DFT (PBEsol) predicts that Co3CuTi4 [Pmmm] ([100], [010] shear strain component = +3%) has a frequency of the lowest Γ-point optical mode (negative values denote imaginary frequencies) of -43.75 1/cm. r2SCAN+rVV10 predicts that CuSn3O4 [Amm2] (on the lattice of CdSn3O4) has a frequency of the lowest Γ-point optical mode (negative values denote imaginary frequencies) of 73.87 1/cm.